Computed values

- Bi2AsS2 [C2/m, No. 12], bromine substitutional on sulfur, 4i site at (0.47, 0, 0.76), under the growth conditions most favorable for the defect: r²SCAN+rVV10 with HSE06 band edges formation energy for EF in the middle of the band gap 0.27 eV
- Zn2SiO4 phase II, zinc-site vacancy, at the defect's most favorable μ limit: r²SCAN with HSE06 band edges (remark: further charges may be stable) formation energy for EF in the middle of the band gap 3.52 eV
- P2S7 [P2_1/c, No. 14], nitrogen substitutional on sulfur, site 4e, (x, y, z) = (0.03, 0.65, 0.82), μ limit with the lowest defect E_form: r²SCAN+rVV10 with HSE06 band edges formation energy for EF in the middle of the band gap 1.75 eV
- Cu2CdSiTe2Se2 [Fmm2, No. 42], lithium substitutional on cadmium, at the defect's most favorable μ limit: r²SCAN+rVV10 with HSE06 band edges formation energy for EF in the middle of the band gap 0.09 eV
- Ag2InGaS4 [I-4], Si on Ga's site, in the growth that favours it most: r²SCAN with HSE06 band edges formation energy for EF in the middle of the band gap 0.24 eV
- BaYAgSe3 [Cmcm], K on Ba's site, in the growth that favours it most: r²SCAN+rVV10 with HSE06 band edges formation energy for EF in the middle of the band gap -0.32 eV
- CaMgSi [Pnma, No. 62], hydrogen interstitial, at the defect's most favorable μ limit: r²SCAN with HSE06 band edges (remark: further charges may be stable) formation energy for EF in the middle of the band gap 0.82 eV
- Ba2P2Se6 [P21/c], interstitial H, in the growth that favours it most: r²SCAN+rVV10 with HSE06 band edges (remark: further charges may be stable) formation energy for EF in the middle of the band gap 1.86 eV
- monoclinic YNbO4, native oxygen interstitial, at the defect's most favorable μ limit: r²SCAN with HSE06 band edges formation energy for EF in the middle of the band gap 2.57 eV
- B4C [Cm, No. 8], arsenic substitutional on carbon, lattice site 2a (0.2 0 0.99), growth environment most favourable for its incorporation: r²SCAN with HSE06 band edges formation energy for EF in the middle of the band gap 3.58 eV
- Sr2ZnS3 [Pnma, No. 62], native sulfur interstitial, at the defect's most favorable μ limit: r²SCAN with HSE06 band edges formation energy for EF in the middle of the band gap 1.17 eV
- Ca3BN3 [P4/mmm, No. 123], neodymium substitutional on calcium, lattice site 1a (0 0 0), growth environment most favourable for its incorporation: r²SCAN with HSE06 band edges (remark: further charges may be stable) formation energy for EF in the middle of the band gap -0.39 eV